DFT results

## ZrPtIn (No. 216), (110) face, 11.2 Å film
DFT (r2SCAN) results
mean NN distance: 2.705 angstrom
height difference between the highest and lowest nuclei in the film: 9.250 angstrom
minimum atomic pair distance r_min: 2.646 angstrom

## pyrite-type PbO2, (110) face, 3.8 Å film
DFT (PBEsol) results
mean NN distance: 2.073 angstrom
height difference between the highest and lowest nuclei in the film: 2.960 angstrom
minimum atomic pair distance r_min: 2.039 angstrom

## ScCuGe (No. 189), (10-10) face, 16.7 Å film
DFT (r2SCAN) results
mean NN distance: 2.581 angstrom
height difference between the highest and lowest nuclei in the film: 15.79 angstrom
minimum atomic pair distance r_min: 2.461 angstrom

## MnFeAl2 (No. 119), (100) face, 3.6 Å film
DFT (PBEsol) results
mean NN distance: 2.374 angstrom
height difference between the highest and lowest nuclei in the film: 2.870 angstrom
minimum atomic pair distance r_min: 2.294 angstrom